rhombohedral Al₃N₇Y₄ in No. 160
functional: DFT-PBEsol
density: 5.400 g/cm³
mean distance to the nearest neighbour: 2.248 Å
lattice constant a: 3.226 Å
lattice constant c: 54.70 Å
mean distance from the Y site to its 6 nearest neighbours: 2.354 Å

tetragonal AlPt₅Sn in No. 123
functional: DFT-r2SCAN
density: 15.91 g/cm³
mean distance to the nearest neighbour: 2.728 Å
lattice constant a: 3.930 Å
lattice constant c: 7.574 Å
mean distance from the Sn site to its 8 nearest neighbours: 2.726 Å

rhombohedral Ca₂MgSi₃ in No. 166
functional: DFT-r2SCAN
density: 2.626 g/cm³
mean distance to the nearest neighbour: 2.856 Å
lattice constant a: 5.635 Å
lattice constant c: 13.02 Å
mean distance from the Si site to its 6 nearest neighbours: 2.782 Å

trigonal Br₆LuRbZn in No. 149
functional: DFT-r2SCAN
density: 4.154 g/cm³
mean distance to the nearest neighbour: 2.739 Å
lattice constant a: 6.948 Å
lattice constant c: 7.700 Å
mean distance from the Lu site to its 6 nearest neighbours: 2.745 Å

cubic AgCdCuSc in No. 216
functional: DFT-r2SCAN
density: 7.796 g/cm³
mean distance to the nearest neighbour: 2.833 Å
lattice constant a: 6.543 Å
mean distance from the Cd site to its 8 nearest neighbours: 2.833 Å

trigonal Al₄As₂NP in No. 156
functional: DFT-r2SCAN
density: 3.325 g/cm³
mean distance to the nearest neighbour: 2.217 Å
lattice constant a: 3.766 Å
lattice constant c: 12.31 Å
mean distance from the Al site to its first shell of neighbours: 2.298 Å

tetragonal Ca₂F₂S in No. 139
functional: DFT-HSE06
density: 3.001 g/cm³
mean distance to the nearest neighbour: 2.460 Å
mean distance from S to its 20 nearest neighbours: 3.402 Å

rhombohedral Al₂Se₃ in No. 148
functional: DFT-r2SCAN
density: 4.616 g/cm³
mean distance to the nearest neighbour: 2.538 Å
lattice constant a: 6.354 Å
lattice constant c: 17.96 Å
mean distance from the Se site to its 4 nearest neighbours: 2.559 Å
lab value: Al2Se3 (α): density = 3.91 g/cm³

rhombohedral CaPt₆Sr₃Zn₂ in No. 160
functional: DFT-r2SCAN
density: 11.40 g/cm³
mean distance to the nearest neighbour: 2.801 Å
lattice constant a: 5.658 Å
lattice constant c: 25.29 Å
mean distance from Ca to its 16 nearest neighbours: 3.246 Å
mean distance from Sr to its 16 nearest neighbours: 3.262 Å

orthorhombic CdMg₅S₂Se₃Te in No. 25
functional: DFT-HSE06
density: 4.392 g/cm³
mean distance to the nearest neighbour: 2.677 Å
lattice constant a: 3.879 Å
lattice constant b: 5.520 Å
lattice constant c: 11.70 Å
mean distance from S to its 6 nearest neighbours: 2.687 Å

monoclinic Pd₂Sn₂Sr in No. 12
functional: DFT-r2SCAN
density: 7.474 g/cm³
mean distance to the nearest neighbour: 2.785 Å
lattice constant a: 11.22 Å
lattice constant b: 4.685 Å
lattice constant c: 4.893 Å
β of the conventional cell: 111.7 °

monoclinic CsI₄K₂Tl in No. 10
functional: DFT-HSE06
density: 3.921 g/cm³
mean distance to the nearest neighbour: 3.595 Å
lattice constant a: 8.945 Å
lattice constant b: 5.158 Å
lattice constant c: 8.977 Å
β of the conventional cell: 109.3 °